Computed values

## tetragonal WSi2(110) grown on monoclinic InGa3N4(010) [wurtzite (11-20)]
r²SCAN+rVV10 results
shortest interatomic distance across the interface: 1.81 Å
dipole potential step across the interface: 0.212 eV

## TiSi on InP(001)
r²SCAN results
interfacial energy σ: 0.551 J m-2

## P63/mmc BN(0001) on R-3m RbLaSe2(0001)
r²SCAN+rVV10 results
work of separation per unit area: 0.177 J m-2
shortest interatomic distance across the interface: 3.27 Å
dipole potential step across the interface: 0.0904 eV

## R3m InSe(0001) on R-3m CdCl2(0001)
r²SCAN+rVV10 with HSE06 band edges results
valence-band edge of InSe above that of CdCl2: 3.22 eV
conduction-band edge of InSe above that of CdCl2: -0.514 eV

## AlAs/In0.5625Al0.4375As heterojunction on a (001) GaAs0.5625Sb0.4375 substrate
HSE06+SOC results
conduction-band edge of In0.5625Al0.4375As above that of AlAs: -0.171 eV
valence-band edge of AlAs above that of In0.5625Al0.4375As: -0.215 eV
calculated bandgap of AlAs: 1.69 eV
calculated bandgap of In0.5625Al0.4375As: 1.31 eV

## tetragonal AlGaAs2(100) [zincblende (110)]/tetragonal K2HgO2(001) heterojunction
r²SCAN+rVV10 with HSE06 band edges results
valence-band edge of AlGaAs2 above that of K2HgO2: -0.634 eV
conduction-band edge of AlGaAs2 above that of K2HgO2: -2.17 eV

## R-3m Bi2Te2Se(0001) on P63/mmc MoSe2(0001)
r²SCAN+rVV10 results
work of separation per unit area: 0.264 J m-2
shortest interatomic distance across the interface: 3.66 Å
dipole potential step across the interface: -0.0486 eV

## tetragonal Sn(110) grown on tetragonal Ti2N(110), coincidence cell 2
r²SCAN+rVV10 results
work of separation per unit area: 3.47 J m-2
shortest interatomic distance across the interface: 2.80 Å
work function of Sn minus that of Ti2N: 0.878 eV